Q: What does HSE give for defect complex of Si_In and H near the interface of amorphous HfO2 on amorphous In2O3 (in the amorphous In2O3, 3.1 Å away from interface 1) (remark: one site in one model; includes a wider rearrangement of the stack; not checked against measurements)?
A: The binding energy (positive if bound) relative to interstitial H 4.9 Å into the amorphous In2O3 (Fermi level at the VBM of amorphous In2O3) is -0.26 eV, the binding energy (positive if bound) relative to interstitial H 4.9 Å into the amorphous In2O3 (Fermi level at mid-gap of amorphous In2O3) is -0.26 eV and the binding energy (positive if bound) relative to interstitial H 4.9 Å into the amorphous In2O3 (Fermi level at the CBM of amorphous In2O3) is -0.43 eV.